crystal	space group	system	theory	remark	apparent carrier concentration from the magnitude of the mean Hall coefficient at 295 K [×10²² cm⁻³]	Hall mobility per nm of mean free path at 295 K [cm²/Vs]
tetragonal HfVSi	P4/nmm	at the r2SCAN equilibrium geometry	HSE06 + Boltzmann transport with a constant mean free path	the same calculation in r2SCAN missed its lab check; so anisotropic that a polycrystal's value can lie far from the mean	3.55	1.06
C15 LaOs2	Fd-3m	at the r2SCAN equilibrium geometry	r2SCAN + Boltzmann transport with a constant mean free path	this method missed its lab check	2.54	2.25
hexagonal ZrOs2	P63/mmc	at the r2SCAN equilibrium geometry	r2SCAN + Boltzmann transport with a constant mean free path	this method missed its lab check; the bands' parts of the mean Hall coefficient nearly cancel, so unequal scattering could change even its sign	4.02	0.975
tetragonal Ba5Pb3	I4/mcm	at the r2SCAN equilibrium geometry	PBEsol + Boltzmann transport with a constant mean free path	the same calculation in r2SCAN missed its lab check; the structure isn't fully relaxed; so anisotropic that a polycrystal's value can lie far from the mean	0.283	2.12
cubic Pd5Cu5B2	F-43m	at the r2SCAN equilibrium geometry	PBEsol + Boltzmann transport with a constant mean free path	the same calculation in r2SCAN missed its lab check; may not be converged	3.74	0.749
tetragonal BaPdSi3	I4mm	at the r2SCAN equilibrium geometry	r2SCAN + SOC + Boltzmann transport with a constant mean free path	the same calculation in r2SCAN missed its lab check	14.7	0.274
orthorhombic Lu2ReC2	Pnma	r2SCAN-optimized geometry with lattice parameters b < a < c	LAK + Boltzmann transport with a constant mean free path	the same calculation in r2SCAN missed its lab check	1.65	1.53
cubic Lu3TlC	Pm-3m	at the r2SCAN equilibrium geometry	PBEsol + Boltzmann transport with a constant mean free path	the same calculation in r2SCAN missed its lab check; its Fermi surface is small, so slight doping could change this greatly	0.0397	7.31
cubic LaFe4P12	Im-3	at the r2SCAN equilibrium geometry	HSE06 + Boltzmann transport with a constant mean free path	the same calculation in r2SCAN missed its lab check	2.79	0.509
hexagonal ScRu2	P63/mmc	at the r2SCAN equilibrium geometry	r2SCAN + SOC + Boltzmann transport with a constant mean free path	the same calculation in r2SCAN missed its lab check; so anisotropic that a polycrystal's value can lie far from the mean	7.64	0.779
tetragonal Ir5Sn7	I4mm	at the r2SCAN equilibrium geometry	PBEsol + Boltzmann transport with a constant mean free path	the same calculation in r2SCAN missed its lab check	0.591	4.00
orthorhombic Sr2Rh5B4	Fmmm	r2SCAN-relaxed structure, a < b < c	r2SCAN + Boltzmann transport with a constant mean free path	this method missed its lab check	1.35	2.41
YGa2	P6/mmm	r2SCAN structure	r2SCAN + Boltzmann transport with a constant mean free path	this method missed its lab check; the lattice has imaginary phonons at 295 K in one or more functionals	8.65	0.460
hexagonal SrAg5	P6/mmm	at the r2SCAN equilibrium geometry	r2SCAN + Boltzmann transport with a constant mean free path	this method missed its lab check	3.47	1.52
tetragonal YCu2Sn2	P4/nmm	at the r2SCAN equilibrium geometry	HSE06 + Boltzmann transport with a constant mean free path	the same calculation in r2SCAN missed its lab check	2.91	1.31
inverse perovskite La3InN	-	at the r2SCAN equilibrium geometry	HSE06 + Boltzmann transport with a constant mean free path	the same calculation in r2SCAN missed its lab check; without dispersion, so weakly bound layers or chains may lie too far apart	1.14	2.08